DFT results

With DFT (PBEsol), we obtain for F$_\text{O}$ (next to 1 Nb) in NbMoO$_5$ (P4/nmm, #129) (1 of 20 replaced) a density of states within about 0.4 eV of the Fermi level of 0.347 states/eV per atom.
Calculations on Ti$_2$Mo$_2$N$_3$ (I4/mmm, #139) with MS-PBEl yield a density of states within about 0.4 eV of the Fermi level of 0.399 states/eV per atom.
With r2SCAN meta-GGA, we obtain for Hf$_2$Ta$_2$Se$_2$TeS$_5$ (Cm, #8) a density of states within about 0.4 eV of the Fermi level of 0.373 states/eV per atom.
Calculations on TaNbPt$_2$Si$_2$ (Pmn2$_1$, #31) with OFR2 yield a density of states within about 0.4 eV of the Fermi level of 0.534 states/eV per atom.